r2SCAN+rVV10 predicts that the reaction O-SnMe(NMe2)2* + H2O → O-SnMe(NMe2)(OH)* + HNMe2 (co-reactant's ligand exchange; following O-H* + SnMe(NMe2)3 → O-SnMe(NMe2)2* + HNMe2; the grafted Sn is bonded to two O of the surface) on OH-covered a-InGaZnO4 with 6.9 OH nm⁻² (surface cell area 1.16 nm²) (remark: one patch of a glass that a learned potential made) has a Bader charge of the reacting Sn atom at the transition state of 2.24 e, a Bader charge of the reacting N atom at the transition state of -1.22 e, a Bader charge of the reacting O atom at the transition state of -1.22 e and a Bader charge of the reacting H atom at the transition state of 0.57 e.
r2SCAN+rVV10 predicts that the reaction O-H* + O-Sn(NMe2)3* → (O)2Sn(NMe2)2* + HNMe2 (later ligand exchange; following O-H* + Sn(NMe2)4 → O-Sn(NMe2)3* + HNMe2; the grafted Sn is bonded to one O and one OH of the surface) on hydroxylated rutile SnO2(110) with 4.7 terminal OH and 4.7 μ-OH per nm² (surface cell area 1.29 nm²) (remark: sensitive to the slab's thickness) has a Bader charge of the reacting Sn atom at the transition state of 2.29 e and a Bader charge of the reacting N atom at the transition state of -1.20 e.